First-principles data

* Bi-I, point defect Pb_Bi, doped with 12.5% lead: GGA-PBE density of states within about 0.4 eV of the Fermi energy 0.436 states/eV per atom
* Zr2InC [P6_3/mmc, no. 194], point defect Mg_In, doped with 12.5% magnesium, biaxially strained by -3% in the ordered crystal's own (0001) plane: WC density of states within about 0.4 eV of the Fermi energy 0.463 states/eV per atom
* ordered Ba0.5Sr0.5TaO3 [P4/mmm, no. 123], neutral point defect V_O (site 2 of 3), simulation box of 30 atoms: r²SCAN density of states within about 0.4 eV of the Fermi energy 0.293 states/eV per atom
* ordered BePbAs1.5P0.5 [R3m, no. 160]: GGA-PBEsol density of states within about 0.4 eV of the Fermi energy 0.146 states/eV per atom
* La2NiSi3 [P-6m2, no. 187], neutral point defect La_i, simulation box of 24 atoms: LDA density of states within about 0.4 eV of the Fermi energy 0.601 states/eV per atom
* hexagonal WC [P-6m2, no. 187], point defect Mo_W, doped with 12.5% molybdenum: AM05 density of states within about 0.4 eV of the Fermi energy 0.160 states/eV per atom
* Mo3ReS7Te [P3m1], neutral S vacancy (site 5 of 7), 36-atom cell: rVV10 density of states within about 0.4 eV of the Fermi energy 0.263 states/eV per atom
* NbWS4 [P-6m2, no. 187], point defect Sb_Nb, 1 of 4 replaced: r²SCAN+rVV10 density of states within about 0.4 eV of the Fermi energy 0.221 states/eV per atom
* ordered W0.875Mo0.125 [P-4m2, no. 115]: GGA-PBE density of states within about 0.4 eV of the Fermi energy 0.462 states/eV per atom
* BaZrAl4Si4 [P2/m, no. 10]: RPBE (remark: doubtful: the k-mesh, or the interpolation on it, may be too coarse) density of states within about 0.4 eV of the Fermi energy 0.362 states/eV per atom
* PbSnSe2Te [R3m]: r²SCAN density of states within about 0.4 eV of the Fermi energy 0.405 states/eV per atom
* TiNbAlC [P-6m2, no. 187], biaxially strained by +0.5% in the (0001) plane: GGA-PBEsol density of states within about 0.4 eV of the Fermi energy 0.351 states/eV per atom
* bcc In: vdW-DF-cx (remark: doubtful) density of states within about 0.4 eV of the Fermi energy 0.566 states/eV per atom
* η-Hf3N2 [R-3m, no. 166], neutral point defect V_Hf (6-fold site), simulation box of 35 atoms: r²SCAN density of states within about 0.4 eV of the Fermi energy 0.386 states/eV per atom
* Fe2Co3Ni3 [P-4m2]: GGA-PBE density of states within about 0.4 eV of the Fermi energy 0.860 states/eV per atom, spin polarisation near the Fermi level -42.65 %, max. atomic spin moment m_s 2.727 Bohr magnetons
* ZrTi2C3 [P-3m1, no. 164], neutral point defect V_Zr, simulation box of 24 atoms: optB86b-vdW density of states within about 0.4 eV of the Fermi energy 0.301 states/eV per atom
* Ti3MoAl8 [Imm2, no. 44]: GGA-PBEsol density of states within about 0.4 eV of the Fermi energy 0.559 states/eV per atom
* TiW [Cmmm, no. 65], point defect Hf_Ti, 1 of 16 replaced: r²SCAN density of states within about 0.4 eV of the Fermi energy 1.168 states/eV per atom
* NbO [Pm-3m, no. 221]: r²SCAN density of states within about 0.4 eV of the Fermi energy 0.359 states/eV per atom
* Ru5Ir [R32, no. 155], point defect Co_Ir, 1 of 4 replaced: LDA density of states within about 0.4 eV of the Fermi energy 0.878 states/eV per atom
* HfNbO4 [P-4m2, no. 115], point defect In_Hf, 1 of 4 replaced: GGA-PBE density of states within about 0.4 eV of the Fermi energy 0.373 states/eV per atom
* Ti3Cu2Al2 [I4mm, no. 107], point defect Pt_Cu (site 2 of 2), doped with 10% platinum: GGA-PBEsol density of states within about 0.4 eV of the Fermi energy 0.706 states/eV per atom
* Li2PtSb [F-43m, no. 216], point defect Si_Sb, 1 of 8 replaced: GGA-PBE density of states within about 0.4 eV of the Fermi energy 0.306 states/eV per atom
* Au [Im-3m]: r²SCAN density of states within about 0.4 eV of the Fermi energy 0.259 states/eV per atom
* A15 Nb3Sn [Pm-3n, no. 223], neutral point defect V_Nb, simulation box of 32 atoms: r²SCAN (remark: doubtful) density of states within about 0.4 eV of the Fermi energy 0.904 states/eV per atom
* CuZr2Sb3 [P-4m2], Si substituting for Sb (5-fold site), 16.7% Si: SCAN density of states within about 0.4 eV of the Fermi energy 0.526 states/eV per atom
* Mn2NiAuSb2 [R3m], neutral Sb-on-Au antisite, 24-atom cell: LDA density of states within about 0.4 eV of the Fermi energy 0.513 states/eV per atom, spin polarisation near the Fermi level -13.46 %, total magnetization of the cell 32.48 Bohr magnetons, max. atomic spin moment m_s 3.827 Bohr magnetons
* NbWSe2Te2 [P-6m2], Ta substituting for W, 1 in 4: PBE+D3(BJ) (remark: doubtful) density of states within about 0.4 eV of the Fermi energy 0.547 states/eV per atom
* MoVTe4 [P-6m2, no. 187], point defect Sb_Te (next to 3 Mo), doped with 6.25% antimony: rev-vdW-DF2 density of states within about 0.4 eV of the Fermi energy 0.504 states/eV per atom, spin polarisation near the Fermi level -16.67 %, total magnetization of the cell 3.304 Bohr magnetons, max. atomic spin moment m_s 0.832 Bohr magnetons
* TaNb2N3 [P-6m2], W substituting for Nb, under +1.5% of biaxial strain in the (0001) plane, 1 in 8: GGA-PBEsol density of states within about 0.4 eV of the Fermi energy 0.101 states/eV per atom
* Ti2HfCN2 [I4/mmm], Sn substituting for Ti, 1 in 10: r²SCAN density of states within about 0.4 eV of the Fermi energy 0.331 states/eV per atom
* RuNiAl2 [P4mm], Sn substituting for Al (site 4 of 6), 16.7% Sn: rSCAN density of states within about 0.4 eV of the Fermi energy 0.390 states/eV per atom